Q: What does harmonic transition-state theory on optB88-vdW//rev-vdW-DF2 give for the conversion of adsorbed N2H4 to 2 NH2 adsorbates on acac/Ir(211) at a surface ligand density of 1.6 nm⁻² (1.82 nm² cell, acac: acetylacetonate) (remark: the same calculation in rev-vdW-DF2 missed its lab check on clean surfaces' barriers; the layer has a lower arrangement that the search missed; the layer rearranges into a higher form than its reference, and a lower one may exist; the search may have missed a lower arrangement of the layer)?
A: The log10 of the reverse rate constant in s⁻¹ at 300 °C, per site at unit coverages is -7.4.